With DD-PBE0 on r2SCAN+rVV10 geometries, we obtain for rutile TiO2 with 1 Al for Ti and 1 interstitial H in 8 formula units (lowest arrangement found, (110) film at -2% biaxial strain, space group P1) (remark: not checked against measurements) a calculated band gap of 3.67 eV. Calculations on an In atom (bonded to 6 O; to 5 O without the defect; 3.67 Å from the defect) at interstitial H (charge -1; as H on metal; nearest metals In at 1.8 Å, Ga at 1.9 Å, In at 2.8 Å, In at 3.0 Å and In at 3.2 Å) in amorphous In-Ga-Zn oxide (In:Ga:Zn = 3:1:1) with LAK on r2SCAN geometries (remark: such values missed their lab check, which had only other elements; a learned potential made the glass; usually not the lowest form at this charge) yield a ¹¹⁵In C_Q of -215 MHz. With RPBE//rev-vdW-DF2, we obtain for the reaction N2H4* → 2 NH2* on Ru(0001) precovered with 1.9 acac per nm² (1.59 nm² cell, acac: acetylacetonate) an intrinsic activation energy of the surface step, from the adsorbed reactant of 0.62 eV and an E$_{a}$,rev (from separately adsorbed products) of 1.19 eV. With RPBE//rev-vdW-DF2, we obtain for Ti(N(CH3)2)2(HCl)(NH2) adsorbed on N/Ti-terminated TiN(100) (remark: the same calculation in rev-vdW-DF2 missed its lab check; some starts fell apart, so it may be short-lived) a formation energy with Ti(s), CH$_{4}$(g), NH$_{3}$(g), HCl(g) and H$_{2}$(g) as reference species of 3.64 eV. Calculations on the gas-phase dissociative electron attachment e⁻ + ScCl3(NHMe2) → ScCl3⁻ + HNMe2 with r2SCAN-D4//ωB97X-D3(BJ) (remark: not checked against measurements) yield a reaction threshold energy from thermochemistry at 0 K of -0.05 eV. With r2SCAN+rVV10 on r2SCAN geometries, we obtain for one impact of a neutral 5 eV Ar atom on graphite cut parallel to the (0001) plane (incidence angle 45° from the surface normal, impact parameters 2.00 and 1.01 Å to two top-layer C atoms, slab at 0 K, at peak force on the projectile) (remark: not checked against measurements; one trajectory, not a mean) a potential energy V (zero for the slab at rest with the projectile far away) of 1.79 eV. With r²SCAN, we obtain for mode I cleavage on (100) in cubic tantalum nitride (TaN) (space group #225) (both surfaces Ta–N terminated, initial interplanar distance 2.20 Å at the cleavage plane) (remark: in r2SCAN the structure is unstable, or nearly so, even before it's strained; r2SCAN probably overstates the clean faces' magnetism) a largest local moment μ$_{max}$ in the unrelaxed, widely separated halves of 0.14 Bohr magnetons. Calculations on the sublimation 1/2 Ga2(NHtBu)2H4(s) → GaC4H12N(g) (molecular crystal, space group Pccn, 4 formula units per primitive cell) with PBE0-D4//rev-vdW-DF2 (remark: the same calculation in rev-vdW-DF2 missed its lab check on differences between like compounds) yield an electronic sublimation energy (no vibrational corrections) of 150.1 kJ mol⁻¹ and an enthalpy of sublimation at 298 K, estimated as the static sublimation energy minus 2RT of 145.2 kJ mol⁻¹. Calculations on a surface O atom (bonded to Si, and to Si of the adsorbate; 0.4 Å below the adsorbate-free surface's top heavy atom) beside the adsorbed product of the step O-H* + SiH(NMe2)3 → O-SiH(NMe2)2* + HNMe2 on amorphous SiO$_{2}$ with 4.1 OH groups/nm² (coverage = 0.69/nm2) with HSE06 ΔSCF on r2SCAN+rVV10 geometries (remark: its lab check passed, but had no case like this; one small patch, and a learned potential made the glass; the surface is metastable, as it has a lower form; the product may have lower forms) yield an E$_{B}$(O 1s) (adsorbate-free surface E$_{vac}$ = 0, calibrated to one experimental line) of 537.99 eV and an oxygen 1s core-electron binding energy shift (ΔCEBE) from the same level in the substrate of -0.18 eV. Calculations on the gas-phase reaction TaCl2(NMe2)3 → TaCl(NMe2)3 + Cl with a collision-limit estimate on ωB97M(2)//PBE0-D3(BJ) (remark: not checked against measurements) yield a log10 of an upper bound on the high-pressure rate constant in s⁻¹ at 200 °C of -28.1, a log10 of an upper bound on the high-pressure rate constant in s⁻¹ at 300 °C of -20.2 and a log10 of an upper bound on the high-pressure rate constant in s⁻¹ at 400 °C of -14.7. With r²SCAN, we obtain for indium on a lattice site (InGe) in germanium (Ge) (most favourable atomic arrangement for each defect charge) a relaxation volume in charge state -1 with the Fermi level at the valence band maximum of 11.4 Å^3, a relaxation volume in charge state -1 with the Fermi level at the conduction band minimum of 3.9 Å^3, a dE_f/dε_∥ ((001) biaxial strain, tension positive, charge state -1, E$_{F}$ = E$_{VBM}$) of -66 meV/% and a ∂E$_{form}$/∂ε for [110] uniaxial loading with free lateral relaxation, tensile strain positive, charge -1, Fermi energy at the VBM of -33 meV/%. Calculations on gaseous MoOCl3 (partial pressure 10 Pa in 100 Pa of N$_{2}$) with CCSD(T)//PBE0-D3(BJ) (remark: not checked against measurements; a ground state's spin is unsure) yield a log10 of the thermodynamic equilibrium fraction of formula units found as monomers at T = 100 °C of -1.1, a log10 of the thermodynamic equilibrium fraction of formula units found as monomers at T = 200 °C of 0.0, a log10 of the thermodynamic equilibrium fraction of formula units found as monomers at T = 300 °C of 0.0 and a log10 of the thermodynamic equilibrium fraction of formula units found as monomers at T = 400 °C of 0.0.